crystal & symmetry & theory & shear modulus (Hill average) [GPa] & Young's modulus (Hill average) [GPa] \\
\hline
ZrTi2NbSi8 & Amm2 & PET-OMAD-S (machine-learned potential) & 94.18 & 229.8 \\